Within PBEsol+DMFT, Fe2Si [P-62m] is found to have a long-time d-shell moment in the paramagnet (maximum over sites) of 1.704 μ_B and a maximum short-time (τ = 0) d-shell moment of 2.231 μ_B.
Within PBEsol+DMFT, the (100) facet of Cs2CuMnCl6 [I4/mmm] (thickness t = 7.2 Å) is found to have a long-time d-shell moment in the paramagnet (maximum over sites) of 4.114 μ_B and a maximum short-time (τ = 0) d-shell moment of 4.191 μ_B.
Within PBEsol+DMFT, LaCrP2O8 [P-3] is found to have a long-time d-shell moment in the paramagnet (maximum over sites) of 2.939 μ_B and a maximum short-time (τ = 0) d-shell moment of 3.071 μ_B.
Within PBEsol+DMFT, iron incorporated on the ruthenium sublattice (site 3 of 6) in Ru6NiCu2Al5 [P4mm] (x_Fe = 16.7%) is found to have a long-time d-shell moment in the paramagnet (maximum over sites) of 1.402 μ_B and a maximum short-time (τ = 0) d-shell moment of 2.093 μ_B.
Within PBEsol+DMFT, oxygen incorporated on the nitrogen sublattice (next to 6 Ta) in Ta2Nb2CN3 [P-3m1] (x_O = 8.33%) is found to have a long-time d-shell moment in the paramagnet (maximum over sites) of 0.060 μ_B and a maximum short-time (τ = 0) d-shell moment of 1.647 μ_B.
Within PBEsol+DMFT, Co2Pt2NiAl [C2/m] is found to have a long-time d-shell moment in the paramagnet (maximum over sites) of 1.316 μ_B, a maximum short-time (τ = 0) d-shell moment of 1.765 μ_B and a quasiparticle mass renormalisation of 3.487.
A neutral yttrium vacancy in YFe2GeP [I4mm] (25-atom supercell) was studied in PBEsol+DMFT, where its long-time d-shell moment in the paramagnet (maximum over sites) equals 0.346 μ_B and its maximum short-time (τ = 0) d-shell moment equals 1.742 μ_B.
RuCo2Ni3Al6 [P2/m] was studied in PBEsol+DMFT, where its long-time d-shell moment in the paramagnet (maximum over sites) equals 0.245 μ_B and its maximum short-time (τ = 0) d-shell moment equals 1.336 μ_B.
The (110) surface of Mg3La4Co2 [P2/m] (6.6 Å film) was studied in PBEsol+DMFT, where its long-time d-shell moment in the paramagnet (maximum over sites) equals 0.134 μ_B, its maximum short-time (τ = 0) d-shell moment equals 1.397 μ_B and its quasiparticle mass renormalisation equals 1.060.
Ca2CoNi3As4 [C222] was studied in PBEsol+DMFT, where its long-time d-shell moment in the paramagnet (maximum over sites) equals 0.633 μ_B and its maximum short-time (τ = 0) d-shell moment equals 1.513 μ_B.
Within PBEsol+DMFT, Sr2CoGe2O7 [P-42_1m] is found to have a long-time d-shell moment in the paramagnet (maximum over sites) of 2.859 μ_B and a maximum short-time (τ = 0) d-shell moment of 2.884 μ_B.
Within PBEsol+DMFT, Fe4Pd4Ni5 [I4/m] is found to have a long-time d-shell moment in the paramagnet (maximum over sites) of 2.691 μ_B and a maximum short-time (τ = 0) d-shell moment of 2.864 μ_B.